First-principles data

## HfNb3C2N2 [Pmmm]
PBEsol results
lowest optical phonon at the zone centre (negative if imaginary): 115.2 cm⁻¹

## cubic ordered RbCl<sub>0.25</sub>Br<sub>0.75</sub> [#221]
PBEsol+D3(BJ) results
lowest optical phonon at the zone centre (negative if imaginary): 30.02 cm⁻¹

## trigonal BeCd<sub>5</sub>Se<sub>2</sub>Te<sub>4</sub> [#156]
PET-OMat-S (machine-learned potential) results
lowest optical phonon at the zone centre (negative if imaginary): 20.91 cm⁻¹
mean lattice thermal conductivity at 300 K: 2.412 W/(m K)
lattice thermal conductivity across the c axis at 300 K: 2.450 W/(m K)
lattice thermal conductivity along the c axis at 300 K: 2.335 W/(m K)
mean lattice thermal conductivity at 300 K with a single isotope of each element: 2.446 W/(m K)

## orthorhombic ordered Ga<sub>0.75</sub>Al<sub>0.25</sub>P<sub>0.5</sub>As<sub>0.5</sub> [#25], at p = 1.5 GPa
PBEsol results
lowest optical phonon at the zone centre (negative if imaginary): 67.25 cm⁻¹

## tetragonal MnOsAl [#129], uniaxially strained by +1% along [100]
r2SCAN results
lowest optical phonon at the zone centre (negative if imaginary): 129.9 cm⁻¹

## hexagonal BaCdPH [#186]
r2SCAN results
lowest optical phonon at the zone centre (negative if imaginary): 60.42 cm⁻¹
mean electronic relative permittivity: 7.597
long-wavelength refractive index (mean over directions): 2.756

## tetragonal BaCu<sub>2</sub>O<sub>2</sub> [#141], at p = 3 GPa
r2SCAN results
remark: doubtful: the differences between the cells may be largely numerical noise or rounding
lowest optical phonon at the zone centre (negative if imaginary): 41.51 cm⁻¹

## Sc4InAl [P-6m2], +1.5% shear strain between [0001] and [1-100]
PET-MAD-S 1.6 (machine-learned potential) results
lowest optical phonon at the zone centre (negative if imaginary): 76.35 cm⁻¹

## tetragonal KAgC<sub>2</sub> [#123], -2.25% isotropic strain within the (110) plane
HISS results
lowest optical phonon at the zone centre (negative if imaginary): 69.44 cm⁻¹

## orthorhombic ordered Sn<sub>0.5</sub>Ge<sub>0.2</sub>Si<sub>0.3</sub> [#44]
PET-MAD-S 1.6 (machine-learned potential) results
lowest optical phonon at the zone centre (negative if imaginary): 34.78 cm⁻¹

## rhombohedral La<sub>2</sub>SeF<sub>2</sub>Cl<sub>2</sub> [#166], uniaxially strained by +1.2% along [1-100]
r2SCAN+D3(BJ) results
lowest optical phonon at the zone centre (negative if imaginary): 54.88 cm⁻¹

## tetragonal Cs<sub>2</sub>YbCl<sub>4</sub> [#139]
HSE06 results
lowest optical phonon at the zone centre (negative if imaginary): 31.29 cm⁻¹